Computed values

Crystal & Space group & Case & lab value & Functional & Remark & Theoretical band gap [eV] \\
\hline
XeBr2 & I4/mmm & - & - & SG4 & - & 2.03 \\
SnZnSSe & P3m1 & +3% biaxial strain in the (0001) plane & - & evGW0@r2SCAN & - & 1.42 \\
LiIn2Se3I & Cm & - & - & HSE06 & - & 2.29 \\
SnNbO$_{4}$ & Cmmm, #65 & - & - & r2SCAN & - & 0.00 \\
In$_{2}$Co$_{3}$ & P$\bar{3}$m1, #164 & - & - & HSE06 & - & 0.00 \\
Ag$_{3}$Rh$_{5}$ & Pmm2, #25 & - & - & AM05 & - & 0.00 \\
Pt$_{4}$Co$_{2}$Cu$_{2}$Fe & Cm, #8 & - & - & PBEsol+DMFT & - & 0.00 \\
Lu$_{2}$Si$_{2}$Se$_{7}$ & C2/m, #12 & - & - & r2SCAN50 & - & 3.71 \\
C$_{6}$H$_{6}$IN & P2$_{1}$/m, #11 & - & - & r2SCAN+D4 & - & 3.77 \\
ordered MgHfSb$_{0.5}$As$_{0.5}$ & Cmcm, #63 & +0.5% biaxial strain in the (001) plane & - & r2SCAN+D3(BJ)-ATM & - & 0.00 \\
Mo$_{4}$Hf$_{3}$N$_{7}$ & C2/m, #12 & on the lattice of Hf3V4N7 & - & HSE06 & - & 0.00 \\
PdFe$_{2}$Mn$_{3}$ & P3m1, #156 & - & - & HSE06 & not the ground state & 0.00 \\
H$_{4}$Hg$_{2}$N$_{2}$BrCl & Pmm2, #25 & - & - & PBEsol & - & 2.34 \\
Sn$_{2}$Cd$_{3}$Se$_{2}$Te$_{3}$ & C2/m, #12 & -0.75% biaxial strain in the (001) plane & - & HISS & - & 0.00 \\
TlMgSbBr6 & P312 & at 1 GPa & - & HSE06 & - & 3.28 \\
bcc metallic silver & - & +3.6% uniaxial strain along [001], other dimensions held & unstrained Ag (phase not stated): band gap 0 eV (a metal, no gap) & PBEsol & - & 0.00 \\